DFT-PBE predicts that rhombohedral GaAlO3 [R-3, #148] (+1.5% biaxial strain in the (0001) plane) has an elastic strain energy of 5.930 meV/atom and an average in-plane normal stress (+ tensile, − compressive) of 6.921 GPa.
MACE-MPA-0+D3(BJ) (machine-learned potential) predicts that trigonal InScN2 [P3m1, #156] (+1% uniaxial strain along [1-100]) has an elastic strain energy of 0.569 meV/atom and an applied uniaxial stress (σ > 0 for tension) of 1.235 GPa.
DFT-PBEsol gives tetragonal Ba2ScNbO6 [P4/mmm, #123] (-3% biaxial strain in the (001) plane) an elastic strain energy of 30.94 meV/atom and an average in-plane normal stress (+ tensile, − compressive) of -12.50 GPa.
PW91 predicts that tetragonal hafnium dioxide (-2% biaxial strain in the (001) plane) has an elastic strain energy of 16.41 meV/atom and an average in-plane normal stress (+ tensile, − compressive) of -11.97 GPa.
r2SCAN+rVV10 gives trigonal In3GaTe2Se2 [P3m1, #156] (-4.5% uniaxial strain along [1-100]) an elastic strain energy of 12.30 meV/atom and an applied uniaxial stress (σ > 0 for tension) of -2.787 GPa.
rigid-ion Morse (force field) predicts that rhombohedral MgZnGe2O6 [R3, #146] (+2.4% uniaxial strain along [11-20], other dimensions held) has an elastic strain energy of 6.563 meV/atom and an applied uniaxial stress (σ > 0 for tension) of 8.612 GPa.
CHGNet 0.3.0 (machine-learned potential) predicts that orthorhombic InGaPSb [Pmm2, #25] (+1% biaxial strain in the (001) plane) (remark: doubtful: it relaxed to a cell whose proportions differ from the given one's by over 8%) has an elastic strain energy of 0.443 meV/atom and an average in-plane normal stress (+ tensile, − compressive) of 0.274 GPa.
DFT-PBE predicts that Hg2Zn2S3Se [P3m1] (-1.2% biaxial strain in the (11-20) plane) has an elastic strain energy of 1.977 meV/atom and an average in-plane normal stress (+ tensile, − compressive) of -1.033 GPa.
DFT-PBE predicts that hexagonal Cs2Cd2Cl3Br3 [P-6m2, #187] (+1% biaxial strain in the (10-10) plane) has an elastic strain energy of 0.349 meV/atom and an average in-plane normal stress (+ tensile, − compressive) of 0.249 GPa.
PET-OMAD-S+D3(BJ) (machine-learned potential) predicts that BiSb3Se3Te3 [R3m] (-1.5% biaxial strain in the (001) plane) has an elastic strain energy of 1.908 meV/atom and an average in-plane normal stress (+ tensile, − compressive) of -0.802 GPa.
PET-MAD-S 1.6 (machine-learned potential) predicts that a nanosheet of NbWS4 (+2.4% biaxial strain in its plane) has an elastic strain energy of 15.50 meV/atom and an average in-plane stress (tensile positive) of 3.215 N/m.
PET-OMat-S+D3(BJ) (machine-learned potential) gives trigonal InGa3TeSe3 [P3m1, #156] (+3% uniaxial strain along [11-20], other dimensions held) an elastic strain energy of 4.866 meV/atom and an applied uniaxial stress (σ > 0 for tension) of 1.899 GPa.
DFT-PBEsol predicts that rhombohedral SiGe [R-3m, #166] (+1% uniaxial strain along [11-20]) has an elastic strain energy of 0.942 meV/atom and an applied uniaxial stress (σ > 0 for tension) of 1.388 GPa.
DFT-PBEsol predicts that monoclinic ZrSn2PtSe8 [C2/m, #12] (+3% shear strain between [001] and [010]) has an elastic strain energy of 0.966 meV/atom and a shearing stress (τ) of 0.412 GPa.
DFT-PBE gives monoclinic MgSnSi2O7 [C2, #5] (+1.12% shear strain between [001] and [010]) an elastic strain energy of 0.444 meV/atom and a shearing stress (τ) of 1.094 GPa.
Tersoff (force field) gives 3C-silicon carbide (+1.5% biaxial strain in the (001) plane) an elastic strain energy of 5.962 meV/atom and an average in-plane normal stress (+ tensile, − compressive) of 6.055 GPa.
MACE-MPA-0 (machine-learned potential) predicts that monoclinic Si3CO8 [C2, #5] (-0.75% biaxial strain in the (001) plane) has an elastic strain energy of 0.451 meV/atom and an average in-plane normal stress (+ tensile, − compressive) of -0.790 GPa.
PBE+D4 predicts that hexagonal Ba2H3NO6 [P-62m, #189] (-1% uniaxial strain along [0001]) has an elastic strain energy of 0.338 meV/atom and an applied uniaxial stress (σ > 0 for tension) of -0.807 GPa.
PET-OMat-S (machine-learned potential) gives orthorhombic Si2GeO6 [C222, #21] (+1.6% uniaxial strain along [100]) an elastic strain energy of 1.439 meV/atom and an applied uniaxial stress (σ > 0 for tension) of 1.935 GPa.
DFT (r2SCAN) predicts that cubic AlB3Sb4 [P-43m, #215] (+4.5% shear strain between [001] and [110]) has an elastic strain energy of 9.293 meV/atom and a shearing stress (τ) of 3.178 GPa.
DFT-PBEsol gives Li2PNO2 [Cmc21] (+2% biaxial strain in the (010) plane) an elastic strain energy of 4.246 meV/atom and an average in-plane normal stress (+ tensile, − compressive) of 3.904 GPa.
Stillinger-Weber (force field) predicts that tetragonal Cd2HgTe3 [I-4m2, #119] (-2.4% biaxial strain in the (001) plane, other dimensions held) has an elastic strain energy of 11.95 meV/atom and an average in-plane normal stress (+ tensile, − compressive) of -2.461 GPa.
DFT-PBEsol predicts that orthorhombic TaNb2P3 [Fdd2, #43] (-0.75% biaxial strain in the (001) plane) has an elastic strain energy of 2.180 meV/atom and an average in-plane normal stress (+ tensile, − compressive) of -3.016 GPa.
PET-OMat-S (machine-learned potential) gives tetragonal SnGeTe2 [P4/mmm, #123] (+3% biaxial strain in the (001) plane, other dimensions held) an elastic strain energy of 18.19 meV/atom and an average in-plane normal stress (+ tensile, − compressive) of 2.997 GPa.